First-principles data

Compound	Space group	Case	Functional	Remark	Result
B2Ga2Al3As7	R3m	-	PET-MAD-S 1.6 (machine-learned potential)	-	lowest q = 0 optical phonon frequency ν_opt (minus sign if imaginary) 43.17 cm^-1
Ti6IrPd	I4/mmm	-	PBEsol	-	lowest q = 0 optical phonon frequency ν_opt (minus sign if imaginary) 104.4 cm^-1; phonon-limited basal-plane resistivity at room temperature 59.23 μΩ-cm; ρ_ph(300 K) along c 101.9 μΩ-cm; electron-phonon coupling constant λ 0.778; electronic MFP λ_e (T = 300 K) 1.927 nm
CaAl2S4	R-3m	-	PET-OMAD-S+D3(BJ) (machine-learned potential)	-	lowest q = 0 optical phonon frequency ν_opt (minus sign if imaginary) 65.83 cm^-1
HfZrIn	P4/nmm	-	HSE06	-	lowest q = 0 optical phonon frequency ν_opt (minus sign if imaginary) 73.03 cm^-1
Ni2Ga2Al	P-3m1	-0.5% equibiaxial strain in (0001)	r²SCAN	-	lowest q = 0 optical phonon frequency ν_opt (minus sign if imaginary) 153.3 cm^-1
AgGeNO	Pmmn	-	r²SCAN	-	lowest q = 0 optical phonon frequency ν_opt (minus sign if imaginary) 39.79 cm^-1
LaNiO2	P4/mmm	-2.4% biaxial (001) strain at constant perpendicular cell length	r²SCAN	doubtful	lowest q = 0 optical phonon frequency ν_opt (minus sign if imaginary) 108.0 cm^-1
LuZrTi2P2	I4mm	+0.75% biaxial strain in the (001) plane	r²SCAN	-	lowest q = 0 optical phonon frequency ν_opt (minus sign if imaginary) 126.0 cm^-1
NaSrLaBr6	P3	-	HSE06	-	lowest q = 0 optical phonon frequency ν_opt (minus sign if imaginary) 52.53 cm^-1
SrTi2C2	I4/mmm	on the lattice of SrMn2C2	HISS	-	lowest q = 0 optical phonon frequency ν_opt (minus sign if imaginary) 100.5 cm^-1
Sr3Bi2O8	R-3m	keeping the Sr3V2O8 lattice	PBEsol	-	lowest q = 0 optical phonon frequency ν_opt (minus sign if imaginary) -187.8 cm^-1
V2Se3Te	P-6m2	-	r2SCAN+D3(BJ)	-	lowest q = 0 optical phonon frequency ν_opt (minus sign if imaginary) 15.79 cm^-1